Computed values

LiH3As2O7 [C2/m] | DFT-r2SCAN | mean on site force constant (Li): 60 N/m | mean on site force constant (H): 239 N/m | mean on site force constant (As): 708 N/m | mean on site force constant (O): 351 N/m
TlCsO₂ [R3̄m, no. 166] | DFT-r2SCAN | mean on site force constant (Cs): 65 N/m | mean on site force constant (Tl): 154 N/m | mean on site force constant (O): 90 N/m
In₂Ir₄EuGe₄ [I4̄2m, no. 121] | DFT-r2SCAN | mean on site force constant (Eu): 69 N/m | mean on site force constant (Ir): 228 N/m | mean on site force constant (In): 124 N/m | mean on site force constant (Ge): 184 N/m
Mg₂SrO₃ [Immm, no. 71] | DFT-r2SCAN | mean on site force constant (Sr): 109 N/m | mean on site force constant (Mg): 210 N/m | mean on site force constant (O): 169 N/m
mawbyite (PbFe₂As₂O₁₀H₂) | r²SCAN+U | mean on site force constant (Pb): 70 N/m | mean on site force constant (Fe): 247 N/m | mean on site force constant (H): 250 N/m | mean on site force constant (As): 746 N/m | mean on site force constant (O): 275 N/m
RuMnCaO₆ [P312, no. 149] | r²SCAN+U | mean on site force constant (Ca): 90 N/m | mean on site force constant (Mn): 373 N/m | mean on site force constant (Ru): 534 N/m | mean on site force constant (O): 199 N/m
Li3AlN2 [Ia-3] | DFT-r2SCAN | mean on site force constant (Li): 98 N/m | mean on site force constant (Al): 344 N/m | mean on site force constant (N): 240 N/m
WHoO₄Cl [C2/m, no. 12] | DFT-r2SCAN | mean on site force constant (Ho): 193 N/m | mean on site force constant (W): 1066 N/m | mean on site force constant (O): 285 N/m | mean on site force constant (Cl): 70 N/m